Cd4ZnS5 (Imm2), (010) surface, 10.2 Å film; PET-OMat-S (machine-learned potential); surface energy: 0.37 J/m2
NiCr2S4 (C2/m), (001) surface, 5.1 Å film; DFT (r2SCAN) (remark: doubtful); surface energy: 1.50 J/m2
Nb5TiC6 (C2/m), (010) surface, 14.1 Å film; PET-OMat-S (machine-learned potential); surface energy: 2.91 J/m2
Sc4Cu2ZnAl (11-20) (#166), slab thickness = 11.6 Å; rev-vdW-DF2 (remark: doubtful: it includes the strain energy of another functional's geometry); surface energy: 1.45 J/m2
In (P63/m), (10-11) surface, 8.2 Å film; PET-OMat-S (machine-learned potential); surface energy: 0.26 J/m2 [experiment: In (I4/mmm): mean surface energy 0.63 J/m² (generally measured just below the melting point)]
Cu3In (100) (#139), slab thickness = 7.6 Å; hybrid DFT (HSE06) (remark: doubtful: it includes the strain energy of another functional's geometry); surface energy: 1.18 J/m2
Ba2AuO4 (001) (#139), slab thickness = 12.9 Å; MACE-MPA-0 (machine-learned potential); surface energy: 0.47 J/m2
AuAg8 (100) (#139), slab thickness = 4.3 Å; GAM (remark: doubtful: it includes the strain energy of another functional's geometry); surface energy: 0.70 J/m2
Sc6RuP2 (10-10) (#189), slab thickness = 18.5 Å; DFT (PBEsol); surface energy: 1.06 J/m2
Au4Cu (I4/mmm), (110) surface, 8.1 Å film; EAM (force field); surface energy: 1.32 J/m2 [experiment: Cu0.2Au0.8 (alloy): mean surface energy 1.14 J/m² (1123 K)]
SrZnO2 (R-3m), (11-20) surface, 3.8 Å film; rigid-ion Morse (force field); surface energy: 0.29 J/m2
YZnNiGe2 (100) (#119), slab thickness = 4.0 Å; DFT-LDA (remark: doubtful: it includes the strain energy of another functional's geometry); surface energy: 1.45 J/m2